Within DFT (PBEsol), Pt2Te3 (R-3m, rhombohedral) is found to have a lattice constant a of 4.011 Å, a lattice constant c of 50.45 Å, a density of 10.96 g/cm³ and a mean distance to the nearest neighbour of 2.654 Å. In the lab, it shows a = 4.003, c = 50.89 Å (rhombohedral, hexagonal axes).
Al5Co2RhRu2 (P4/mmm, tetragonal) was studied in HSE06 hybrid DFT, where its formation energy equals -0.79 eV per atom.
C10H4P2S2 (P21/c, monoclinic) was studied in r²SCAN+D3(BJ), where its formation energy equals 0.29 eV per atom.
Within HSEsol, Ag2GaIn2Sn3 (C222, orthorhombic) (under biaxial strain of +2% in the (100) plane, other dimensions fixed) (remark: doubtful: it relaxed to a cell whose proportions differ from the given one's by over 8%) is found to have a theoretical band gap of 0.00 eV.
Pb2S2SeZn (Cmc21, orthorhombic) was studied in r2SCAN meta-GGA, where its lattice constant a equals 12.03 Å, its lattice constant b equals 9.217 Å, its lattice constant c equals 6.255 Å, its density equals 5.964 g/cm³, its mean distance to the nearest neighbour equals 2.472 Å and its shortest distance from Pb to its first shell of neighbours equals 2.672 Å.
Within r2SCAN meta-GGA, NbNi2V3 (P4/mmm, tetragonal) is found to have a volume of 13.2 Å³ per atom.
Within PET-OMat-S (machine-learned potential), Co2Ag2CuIr (C2/m) is found to have a shear modulus (Hill average) of 34.85 GPa, a Young's modulus (Hill average) of 96.54 GPa, a Poisson's ratio (Hill average) of 0.385, a longitudinal speed of sound in a polycrystal of 4.032 km/s, a transverse speed of sound in a polycrystal of 1.743 km/s and an elastic Debye temperature of 242.0 K.
Within DFT (PBEsol), Pt4NiGa (Cmmm) (no spin) is found to have a density of states within about 0.4 eV of the Fermi level of 0.897 states/eV per atom and an energy relative to the ferromagnetic start of 6.71 meV per Ni atom.
Within DFT (PBEsol), As2Sb2TiZr3 (P3m1, trigonal) (ordering with P3m1 symmetry, 20% of pairs unlike) is found to have a theoretical band gap of 0.00 eV.
CsO6SW (P312, trigonal) was studied in PET-OMat-S (machine-learned potential), where its shear modulus (Hill average) equals 23.50 GPa, its Young's modulus (Hill average) equals 62.68 GPa, its elastic constant C11 equals 168.2 GPa, its elastic constant C12 equals 109.6 GPa, its elastic constant C13 equals 14.04 GPa and its elastic constant C33 equals 64.95 GPa.
Within rVV10, C12H12Cl4AgN2 (P-1, triclinic) (fixed C12H12Cl4CuN2 cell) (remark: doubtful: a missing or small moment may come from starting with too little spin, or none) is found to have a density of states within about 0.4 eV of the Fermi level of 0.084 states/eV per atom.
Within PET-OMAD-S (machine-learned potential), BrCl6Cs2Cu (I4/mmm, tetragonal) is found to have a formation energy of -1.10 eV per atom.
ScAuAg (I4mm) was studied in DFT-LDA (remark: without LO-TO splitting), where its highest zone-center phonon equals 236 cm⁻¹.
Ta2AlC MAX phase (P63/mmc) was studied in r2SCAN meta-GGA, where its lattice constant a equals 3.075 Å, its lattice constant c equals 13.93 Å, its density equals 11.67 g/cm³ and its mean distance to the nearest neighbour equals 2.344 Å. When it is measured, a = 3.07, c = 13.8 Å (MAX phase) and the density is 11.82 g/cm³ (theoretical density from lattice parameters).
Within DFT (PBEsol), brannerite-type zinc metavanadate (+3% (010) biaxial strain) (remark: doubtful) is found to have an electron effective mass of 1.62 electron masses.
AgP2U (I4/mmm, tetragonal) was studied in DFT (PBEsol), where its magnetic moment equals 0.38 μB per atom.
CuLiO4S (I-4, tetragonal) was studied in DFT (PBEsol), where its formation energy equals -1.44 eV per atom.
copper(II) hexafluorozirconate (CuZrF6) (P2/c, monoclinic) was studied in DFT (PBEsol), where its magnetic moment equals 0.12 μB per atom.
Within DFT (PBEsol), MoO12W3 (I4mm, tetragonal) (uniaxial [100] strain of -2.4%) is found to have a volume of 13.7 Å³ per atom.
Li2MnSe4Si (I-4, tetragonal) was studied in r²SCANh, where its magnetic moment equals 0.00 μB per atom.
Cr2N4NbW4Zr (I4mm, tetragonal) (uniaxial [001] strain of +1.2%) was studied in r2SCAN meta-GGA, where its volume equals 11.8 Å³ per atom.
In3Ru (P42/mnm, tetragonal) (uniaxial [100] strain of -1.6%) was studied in DFT (PBEsol), where its energy relative to the unstrained cell equals 2.218 meV/atom and its uniaxial stress, positive in tension equals -1.956 GPa.
RuTi3Zn2 (P4/mmm, tetragonal) was studied in r2SCAN meta-GGA, where its formation energy equals -0.43 eV per atom.
Fe5CoRh2 (P42/mmc) was studied in r2SCAN meta-GGA (remark: doubtful: it includes the strain energy of another functional's geometry), where its formation energy equals -0.19 eV per atom.
AlGa6Mg (P4/mmm, tetragonal) was studied in HSE06 hybrid DFT, where its theoretical band gap equals 0.00 eV.
NiAs-type scandium monotelluride (under biaxial strain of -1.5% in the (10-10) plane, other dimensions fixed) was studied in DFT (PBEsol), where its density of states within about 0.2 eV of the Fermi level equals 0.755 states/eV per atom, its energy relative to the unstrained cell equals 6.670 meV/atom and its mean in-plane stress, positive in tension equals -2.799 GPa.
FeV (P4/nmm, tetragonal) was studied in AM05, where its density of states within about 0.2 eV of the Fermi level equals 0.603 states/eV per atom, its mean Fermi velocity equals 3.446 10⁵ m/s, its spin polarisation near the Fermi level equals 4.71 % and its largest spin moment on one atom equals 1.942 μB. In experiments on FeV (CsCl type, ordered, Pm-3m), the ordered moment is 1.14 μB (for Fe, approximate, derived from sublattice moments of 80% ordered sample).
Within PET-OMat-S (machine-learned potential), Ag2MgSc (P4/mmm, tetragonal) is found to have a formation energy of -0.27 eV per atom.
C7Ge8Si (P3m1, trigonal) (P = 0.5 GPa) was studied in GFN1-xTB (tight binding), where its density of states within about 0.4 eV of the Fermi level equals 0.249 states/eV per atom.
MoNb6Pd (Cmmm, orthorhombic) was studied in rVV10, where its density of states within about 0.2 eV of the Fermi level equals 0.807 states/eV per atom.
AlPt4 (I4/m, tetragonal) was studied in DFT-LDA (remark: doubtful: it includes the strain energy of another functional's geometry), where its formation energy equals -0.46 eV per atom.
Within PET-OMAD-S+D3(BJ) (machine-learned potential), GaN3Sc2 (Cmcm, orthorhombic) (+1.5% (100) biaxial strain) is found to have an energy relative to the unstrained cell of 4.434 meV/atom and a mean in-plane stress, positive in tension of 3.869 GPa.